1. TaSn2SSe5 in P3m1: SCAN+rVV10 (remark: doubtful: it includes the strain energy of another functional's geometry) E_f -0.48 eV per atom
2. Cu2SiSe3 in Cc, #9: N12-SX calculated bandgap energy 1.46 eV
3. YZr7 in Immm: MACE-MPA-0 (machine-learned potential) lowest zone-center optical phonon frequency (negative if imaginary) 50.35 cm⁻¹
4. AgMnTe2 in R3m: BLYP (remark: not the ground state) magnetic moment per atom 0.99 μB per atom
5. Ir8Pt in I4/mmm, #139: PET-OMat-S (machine-learned potential) mean atomic volume 14.6 A^3/atom
6. SrCuAs in I41md, #109, on the lattice of BaCuAs: PBEsol nearest-neighbor distance averaged over all atoms 2.758 Å, average nearest-neighbor distance at the 12-coordinate Sr site 3.336 Å
7. VNi7 in Fm-3m: PBEsol density of states within about 0.2 eV of the Fermi energy 1.268 states/eV per atom, spin polarisation of the electronic states near the Fermi level -39.21 %, largest local spin magnetic moment μ_spin 0.581 μB, Hill shear modulus 103.5 GPa, Young's modulus (Voigt–Reuss–Hill average) 270.6 GPa, elastic constant C11 314.0 GPa
8. LuScC3N6 in R3, #146: LAK calculated bandgap energy 3.67 eV
9. MnFe3B4 in C2/c, #15: MS-B86bl calculated bandgap energy 0.00 eV
10. Co4FeVS8 in R3m: PET-OMat-S (machine-learned potential) (remark: without LO-TO splitting) highest Γ-point phonon frequency 492 cm⁻¹
11. SrMg2Au2Al2 in R-3m: r2SCAN density of states within about 0.2 eV of the Fermi energy 0.505 states/eV per atom
12. SbAs3S4Te2 in Cm, #8: PBEsol mean atomic volume 28.3 A^3/atom